DFT results

Calculations on missing oxygen atom in amorphous In-Ga-Zn oxide with In, Ga and Zn in the atomic ratio 3:2:1 (E$_{F}$ = E$_{CBM}$, μ = ½E(O$_{2}$)) with DFT (r2SCAN) (remark: a learned potential made the glass; not checked against measurements) yield a standard deviation over sites of the formation energy (charge +2) of 0.56 eV.
With HSE06 on r²SCAN geometries, we obtain for an O atom (bonded to 1 In, 1 Ga and 2 Zn; 2.76 Å from the defect) at an O vacancy (charge 0; the missing O was bonded to 2 In and 1 Ga; nearest metals Ga at 1.6 Å, In at 1.9 Å, In at 2.6 Å, Zn at 2.7 Å and Zn at 2.9 Å) in amorphous In-Ga-Zn oxide (In:Ga:Zn = 2:1:1) (remark: such values missed their lab check; a learned potential made the glass) a quadrupole coupling C_Q of ¹⁷O of -1.73 MHz.
With DFT (r2SCAN), we obtain for indium phosphide in F-43m (shear plane (001), shear direction [100], remaining stresses zero) a strain normal to the plane (at 21% shear strain) of 3.9 %, a strain normal to the plane (at 24.5% shear strain) of 5.1 %, a strain normal to the plane (at 28% shear strain) of 6.4 % and a strain normal to the plane (at 29.8% shear strain) of 7.9 %.
Calculations on an H atom (of a hydroxyl; nearest O at 0.974 and 2.27 Å; its O has Zn at 2.05 Å (which has 4 O), In at 2.15 Å (4 O), Zn at 2.24 Å (5 O)) at interstitial H (charge -1; as a hydroxyl; nearest metals Zn at 2.4 Å, Zn at 2.5 Å, In at 2.5 Å, Zn at 2.5 Å and In at 2.9 Å) in In-Ga-Zn oxide (amorphous, 5:1:6 metal atomic ratio) with LAK on r²SCAN geometries (remark: such values missed their lab check, which had only other elements; a learned potential made the glass; metals trap two of the electrons, and in HSE06 such forms are almost never as stable as charge +1; includes a lasting rearrangement of the glass) yield a quadrupole coupling C_Q of ²H of 0.272 MHz and a field-gradient asymmetry η of 0.04.
With CCSD(T)//ωB97X-D3(BJ), we obtain for the gas-phase electron-impact dissociative ionization HfCl$_{2}$(NH$_{2}$) + e⁻ → Cl⁺ + HfCl(NH$_{2}$) + 2e⁻ (remark: not checked against measurements; the spin-orbit correction may lower a closed shell slightly too much) a thermochemical threshold energy at 0 K of 17.96 eV.
Calculations on the gas-phase electron-impact dissociative ionization RuF$_{2}$ + e⁻ → F⁺ + RuF + 2e⁻ with r²SCAN-D4//ωB97X-D3(BJ) (remark: not checked against measurements) yield a thermochemical threshold energy at 0 K of 22.96 eV.
With one-shot HSE06 on r²SCAN+rVV10 orbitals and geometries, we obtain for a freestanding (110)-oriented film of rocksalt GaN (Fm-3m, 16 cation layers thick) (bare surfaces) (remark: not checked against measurements; the k-mesh can miss a band edge) an electron affinity (from the bulk band edge, mean of both faces) of 4.33 eV.
With r²SCAN+rVV10, we obtain for Al$_{0.83}$Sc$_{0.17}$N (wurtzite), O content 6.25% of anion sites, compensating cation vacancies 2.08% of cation sites (zero external stress, random alloy modelled by one Al$_{39}$Sc$_{8}$N$_{45}$O$_{3}$ SQS) a static permittivity perpendicular to c (at fixed strain) of 8.41 and a static permittivity along c (at fixed strain) of 12.03.
Calculations on the F–Na pair (neutral atoms, isolated) (lowest electronic state obtained, classical binary collision, repulsive part of the potential only, energy in the centre-of-mass frame) with scalar-relativistic Hartree-Fock (remark: not checked against measurements) yield a momentum-transfer cross section (at 100 eV) of 1.92 Å², a momentum-transfer cross section (at 300 eV) of 0.935 Å², a momentum-transfer cross section (at 1000 eV) of 0.408 Å² and a momentum-transfer cross section (at 3000 eV) of 0.157 Å².
With HSE06 on r²SCAN geometries, we obtain for an In atom (neighbours O at 2.05, 2.12, 2.15, 2.25 and 2.27 Å; nearest metal Zn at 3.01 Å; 2.6 Å from the defect) at an O vacancy (charge +1; the missing O was bonded to 3 In and 1 Zn; nearest metals In at 2.3 Å, Zn at 2.5 Å, In at 2.5 Å, In at 2.6 Å and In at 3.0 Å) in In-Ga-Zn oxide (amorphous, 1:3:6 metal atomic ratio) (remark: a learned potential made the glass; it may ionize in a larger cell; this form is never the stable one in HSE06) a net s spin on the atom (in its PAW sphere) of 0.014 electrons, a net p spin on the atom (in its PAW sphere) of 0.004 electrons and a net d spin on the atom (in its PAW sphere) of 0.001 electrons.
With HSE06//r²SCAN+rVV10, we obtain for the reaction N(g) → N(surface) on N/Ge(100), coverage 12.5 N nm⁻², adsorbed on the clean p(2×2) buckled-dimer reconstruction (1.28 nm² surface cell) (remark: r2SCAN+rVV10 missed its lab check on metals; a rebuilt layer, which a real surface needn't reach) a mean reaction energy (from zero up to this coverage) of -4.65 eV.
With transition-state theory on RPBE//r²SCAN+rVV10, we obtain for the ligand transfer F* + TiCl4 → Cl* + TiFCl3, which hands Cl to a top Sn atom (originally bonded to 6 F) on SnF$_{4}$(001) surface (1.65 nm² surface cell) (remark: r2SCAN+rVV10 missed its lab check on barriers) a log10 of the rate of crossing the barrier in s⁻¹ (from the gas at 1 Torr, per free site, 150 °C) of -12.6, a log10 of the rate of crossing the barrier in s⁻¹ (from the gas at 1 Torr, per free site, 250 °C) of -10.2 and a log10 of the rate of crossing the barrier in s⁻¹ (from the gas at 1 Torr, per free site, 350 °C) of -8.4.
With one-shot HSE06 on r²SCAN+rVV10 orbitals and geometries, we obtain for a free-standing (011) slab of polar orthorhombic (Pca21) ZrO$_{2}$ with 4 cation layers (spontaneous polarization along c, positive termination gains 1 F⁻ and negative termination has 1 O swapped for F, both per 38 Å²) (remark: not checked against measurements; the k-mesh can miss a band edge) an ionisation energy (polarization's positive face) of 9.02 eV, an ionisation energy (polarization's negative face) of 7.22 eV, an electron affinity (polarization's positive face) of 3.68 eV, an electron affinity (polarization's negative face) of 1.89 eV and a computed band gap (counting any surface states) of 5.33 eV.
With RPBE//rev-vdW-DF2, we obtain for the reaction Mo(N(CH3)2)4* → Mo(N(CH3)2)3* + N(CH3)2* on Si-terminated hexagonal MoSi2(10-11) (remark: the saddle has no imaginary mode on a rigid slab; further bonds break past the saddle) an energy of the transition state relative to the gas-phase reactant of 0.38 eV.
With DFT (LDA), we obtain for an α-In$_{2}$Se$_{3}$-type Ga$_{2}$Se$_{3}$ monolayer (fixed-cell homogeneous polarization reversal path at a biaxial strain of +1%) (remark: not checked against measurements) a switching barrier of 80.83 meV per 5-atom cell.
Calculations on Ga on Si's site next to interstitial Na in diamond cubic Si in Fd-3m (charge 0, atom: Si with 3 Si at 2.34 to 2.42 Å, 1 Ga at 2.47 Å and 1 Na at 2.76 Å, 2.5 Å from the defect) with r²SCAN ΔSCF (remark: such values missed their lab check; one k-point can split like atoms by about 0.3 eV; the frozen core may make Si's shifts 10 to 20% too large) yield a core-level Si 2p binding-energy shift (relative to the perfect crystal) of -0.32 eV, an initial-state part of the Si 2p shift (relative to the perfect crystal) of -0.27 eV and a final-state (screening) part of the Si 2p shift (relative to the perfect crystal) of -0.05 eV.
Calculations on zinc and vanadium co-doped AlN, rocksalt phase, at 16.7% and 8.33% of the cation sites, respectively (zero external stress, random alloy modelled by one Al$_{36}$Zn$_{8}$V$_{4}$N$_{48}$ SQS) with r²SCAN+rVV10 (remark: the same calculation in HSE06 missed its lab check) yield a computed band gap (counting any defect levels) of 0.60 eV.
With PBE0-D3(BJ)//ωB97X-D3(BJ), we obtain for the gas-phase dissociative electron attachment e⁻ + WCl4 → WCl3⁻ + Cl (remark: not checked against measurements) a thermochemical threshold energy at 0 K of 2.06 eV.
Calculations on gaseous ZrCl3(OSiH3)⁺ (doublet, cation of: trichloro(siloxo)zirconium) with ωB97X-D3(BJ) yield a shortest Zr-Cl distance (center to ligand) of 2.285 Å, a longest Zr-Cl distance (center to ligand) of 2.426 Å, a Zr-O distance of 1.842 Å, a smallest Cl-Zr-Cl angle of 67 degrees, a largest Cl-Zr-Cl angle of 119 degrees and a smallest Cl-Zr-O angle of 114 degrees.
With r²SCAN+SOC + Boltzmann transport with a constant mean free path, we obtain for Li$_{2}$AgAl in F-43m (DFT-r2SCAN optimised crystal structure) (remark: the same calculation in r2SCAN missed its lab check) an apparent carrier density from the size of the mean Hall coefficient at 295 K of 10.2 ×10²² cm⁻³ and a Hall mobility at 295 K per nm of mean free path of 0.689 cm²/(V s).
With ωB97M-V/SMD//B3LYP-D4, we obtain for Si nitride Si-N bond cleavage by HF + H$_{3}$O⁺ (Si(OH)$_{2}$F-NHSiH$_{3}$ cluster, water as solvent) (explicit solvation by 3 extra waters, 1 molar etchant in preassociated form, associative channel) (remark: this method missed its lab check) a Gibbs energy of the reactant complex relative to the separated reactants (25 °C) of 33.1 kJ/mol, a Gibbs energy of the first transition state relative to the separated reactants (Si-F forms and H transfer, 25 °C) of 37.6 kJ/mol, a Gibbs energy of the intermediate relative to the separated reactants (adduct, 25 °C) of -27.4 kJ/mol, a Gibbs energy of the second transition state relative to the separated reactants (Si-N breaks, 25 °C) of -6.7 kJ/mol and a Gibbs energy of the product complex relative to the separated reactants (25 °C) of -63.7 kJ/mol.
Calculations on the gas-phase reaction Hf(CH3)2Cp2 + SiH3OH → Hf(OSiH3)(CH3)2Cp + CpH (second reactant: a molecular model of a lone silanol, in its smallest model; surface modeled: silica) with r²SCAN-D4//ωB97X-D3(BJ) (remark: not checked against measurements; part of the path wasn't followed, so the barrier may be higher) yield an activation enthalpy at 298 K (from separated reactants, singlet path) of 49.1 kJ/mol.
Calculations on SrHg$_{3}$ in P6$_{3}$/mmc (DFT-r2SCAN optimised crystal structure) with r²SCAN + Boltzmann transport with a constant mean free path (remark: not checked against measurements) yield a transverse orbital magnetoresistance Δρ/ρ (averaged over three axes, with field times mean free path at 100 T nm) of 5.1 %, a transverse orbital magnetoresistance Δρ/ρ (averaged over three axes, with field times mean free path at 1000 T nm) of 85 %, a longitudinal orbital magnetoresistance Δρ/ρ (averaged over three axes, with field times mean free path at 100 T nm) of 2.8 % and a longitudinal orbital magnetoresistance Δρ/ρ (averaged over three axes, with field times mean free path at 1000 T nm) of 38 %.
Calculations on SiH(CH$_{3}$)$_{3}$* → Si(CH$_{3}$)$_{3}$* + H* on Ir(111) already carrying 11.6 × 10¹⁴ F adatoms/cm² (surface cell area 1.03 nm²) with rev-vdW-DF2 (remark: this method missed its lab check on clean surfaces' barriers; an adsorbed state may be short-lived) yield an activation barrier from the adsorbed reactant of 0.13 eV.
With RPBE at r²SCAN's lattice, we obtain for C$_{i}$ in beta-silicon nitride (charge state -1, Cs symmetry) a bond length C-N (at the defect) of 1.479 Å.
With detailed balance with unit sticking on RPBE//rev-vdW-DF2, we obtain for CH$_{3}$NC(CH$_{3}$)NCH$_{2}$(ads) on Ru(10-15) (remark: the same calculation in rev-vdW-DF2 missed its lab check on binding energies) a log10 of the desorption rate constant in s⁻¹ (200 °C) of -5.3, a log10 of the desorption rate constant in s⁻¹ (300 °C) of -1.1 and a log10 of the desorption rate constant in s⁻¹ (400 °C) of 1.8.
Calculations on the reaction Rh(CH2CHCH)* → Rh* + CH2CHCH* on Si-terminated MnP-type RhSi(011) (axes b < a < c) with optB88-vdW//rev-vdW-DF2 (remark: this method puts whole depositions too far uphill) yield a reaction energy (each species adsorbed separately) of 0.21 eV.
Calculations on the intermediate in the aqueous cleavage of the Si-Si bond of Si(SiH3)(SnH3)(OH)-SiH3 (a cluster model of SiGeSn) by HF2⁻ (3 further explicit waters, etchant at 1 mol/L, associative path; at this point: adduct) with ωB97M-V/SMD//B3LYP-D4 yield a Si-Si Wiberg bond order (bond to the leaving group) of 0.95, an intrinsic atomic orbital charge on the central Si of 0.95 e, an intrinsic atomic orbital charge on the leaving Si of 0.33 e and a Si-F Wiberg bond order (new bond) of 0.48.
Calculations on the reaction Si-O + H2O → Si-OH + H-O of one molecule with one Si-O bond in amorphous La2Si2O7 (at one 1.59 Å bond picked for a low transition state, with the attacked Si bonded to 4 O, and the leaving O to 1 Si and 2 La at angles of 105° and 141° to the bond, at the transition state) with r²SCAN+rVV10 (remark: a learned potential made the glass; other bonds change too; the attacked bond doesn't fully break; a higher saddle may lie on the way) yield a distance from the attacked Si to the leaving O of 1.66 Å, a distance from the attacked Si to the molecule's O of 2.51 Å, a distance from the molecule's O to the transferred H of 1.96 Å and a distance from the leaving O to the transferred H of 1.00 Å.
With hybrid DFT (HSE06), we obtain for an O vacancy with added S near the interface of amorphous SiO2 on amorphous InGaZnO4 (model 2) (2.3 Å into the amorphous InGaZnO4 from interface 1) (remark: one site in one model; not checked against measurements) a binding energy (positive if bound) relative to a free S atom (charge +1 before and after) of 2.93 eV.
With PBEsol ΔSCF on r²SCAN+rVV10 geometries, we obtain for an O atom (in CO; bonded to C) of reacted Mo(CO)6 (split into C5MoO5 (on Ni and Si) and CO (on Ni)) on bare NiSi(010), in the setting Pnma, whose b is the shortest axis (coverage 0.89 per nm²) (remark: its lab check passed, but had no case like this; the thin slab distorts; the surface is metastable, as it has a lower form; other products may be lower) a core-level O 1s binding energy (from the Fermi level, calibrated to one measured line) of 532.82 eV.
With LC-ωPBE-D3(BJ)/SMD//B3LYP-D4, we obtain for Si–Si scission by aqueous NH$_{4}$⁺/HF$_{2}$⁻ in Si(OH)$_{3}$-SiH$_{3}$ (Si cluster model) (explicit solvation by 3 extra waters, 1 molar etchant in preassociated form, associative channel) (remark: this method missed its lab check) a Gibbs energy barrier at 25 °C (largest rise from the reactants or any minimum reached first) of 99.4 kJ/mol and a log10 of the Eyring rate per bond in s⁻¹ (25 °C, 1 mol/L of preassociated etchant) of -4.6.